[PBEsol] anatase TiO₂ supercell of 8 formula units with 1 Ti replaced by Pb and 1 O vacancy, lowest-energy ordering found, mechanically free, monoclinic Cm, ideal anatase axes chosen so that a ≤ b (remark: the same calculation in r2SCAN+rVV10 missed its lab check; the anatase cell is partly reconstructed; the cell is polar, so this may be a frozen ferroelectric's response): soft-mode frequency along a = 157 cm-1, soft-mode frequency along b = 49 cm-1, soft-mode frequency along c = 49 cm-1, soft-mode share of the ionic permittivity along a = 0.32, soft-mode share of the ionic permittivity along b = 0.14, soft-mode share of the ionic permittivity along c = 0.13
[RPBE] H₂O/c-TaN(100), clean surface, distorted, not dissociated, surface concentration 0.65E14 cm-2 (remark: the thin slab distorts; the surface is metastable, as it has a lower form; at best metastable, as a reacted form is lower in r2SCAN+rVV10): shortest bond from adsorbate O to surface Ta = 2.35 Å
[PBE0-D3(BJ)//ωB97X-D3(BJ)] gas-phase dissociative electron attachment e⁻ + MoF5(NHtBu) → MoF4(NHtBu) + F⁻ (remark: not checked against measurements): thermochemical threshold energy at 0 K = -0.09 eV
[PBEsol on r2SCAN geometries] cubic TiN in Fm3̄m, manganese atom occupying a titanium lattice site, Δμi ≤ 0 and vacancy E_f ≥ 0 as the only bounds on the rich limits, no limits from other compounds (remark: not checked against measurements): solution energy (Ti-rich, Mn from bulk Mn) = 2.56 eV, solution energy (N-rich, Mn from bulk Mn) = 0.02 eV
[optB88-vdW//rev-vdW-DF2] SiH₃N(CH₃)₂ adspecies on the Si termination of Mo₃Si(110) (remark: the same calculation in rev-vdW-DF2 missed its lab check on binding energies): harmonic free energy of adsorption at 10 Pa (200 °C) = -0.62 eV, harmonic free energy of adsorption at 10 Pa (300 °C) = -0.32 eV, harmonic free energy of adsorption at 10 Pa (400 °C) = -0.02 eV
[HSE06-D3//r2SCAN+rVV10] HfI₄ adsorbed on the fluorinated α-Al₂O₃(0001) surface with a bridging F density of 15.3 nm⁻², not dissociated, surface concentration 0.73E14 cm-2 (remark: not checked against measurements): adsorption energy (negative if bound) = -0.80 eV
[r2SCAN] a-InGaZnO (In:Ga:Zn = 2:2:1), O atom (bonded to 1 In, 2 Ga and 1 Zn at 1.85 to 2.33 Å), quenched, defect-free, sample ID 1 (remark: such values missed their lab check; a learned potential made the glass): quadrupole coupling C_Q of ¹⁷O = 3.82 MHz, field-gradient asymmetry η = 0.54
[transition-state theory on rev-vdW-DF2//r2SCAN+rVV10] (101) face of α-cristobalite (SiO₂) bearing 4.9 OCH₃ groups per square nanometer, reaction aniline → C6H6N(CH3)* + H* (in which the surface's O-C bond parts, with what it took from the surface in brackets), 1.63 nm² periodic slab, gas held at 10 Pa (remark: this method missed its lab check on sticking probabilities; a product has no bond to the surface, and might desorb; with estimated vibrations): log10 of the net rate per site in s⁻¹, ignoring competing reactions (150 °C) = -26.7, log10 of the net rate per site in s⁻¹, ignoring competing reactions (250 °C) = -22.0, log10 of the net rate per site in s⁻¹, ignoring competing reactions (350 °C) = -18.8, log10 of the net rate per site in s⁻¹, ignoring competing reactions (450 °C) = -16.5